Simulation summary

1. α-LaS2 (P21/c): DFT (r2SCAN) mean distance from the S site to its first shell of neighbours 2.853 Å
2. monoclinic ZrMo2S8 (C2/m): r2SCAN+D3(BJ) mean distance from the S site to its first shell of neighbours 2.219 Å
3. monoclinic RbNa2Sc3S6 (Cm): hybrid DFT (HSE06) mean distance from the S site to its first shell of neighbours 2.707 Å
4. Y2SnS4 (C2/m): hybrid DFT (HSE06) mean distance from the S site to its first shell of neighbours 2.812 Å
5. BiS2 (C2/c): DFT (r2SCAN) mean distance from the S site to its first shell of neighbours 2.698 Å
6. monoclinic CaBiS3 (C2/m): DFT (r2SCAN) mean distance from the S site to its first shell of neighbours 2.761 Å
7. monoclinic calcium disulfide (C2/c): DFT (r2SCAN) mean distance from the S site to its first shell of neighbours 2.118 Å
8. monoclinic Cu4SnPbS6 (Cm): DFT (r2SCAN) mean distance from the S site to its first shell of neighbours 2.365 Å
9. monoclinic scandium sesquisulfide (C2/m): hybrid DFT (HSE06) mean distance from the S site to its first shell of neighbours 2.595 Å
10. monoclinic ordered Rb0.5Cs0.5IS3 (Pm): hybrid DFT (HSE06) mean distance from the S site to its first shell of neighbours 2.296 Å
11. monoclinic Ti2Bi5S12 (C2/m): DFT (r2SCAN) mean distance from the S site to its first shell of neighbours 2.666 Å
12. monoclinic AuAgS4 (P2/c): DFT (r2SCAN) mean distance from the S site to its first shell of neighbours 2.471 Å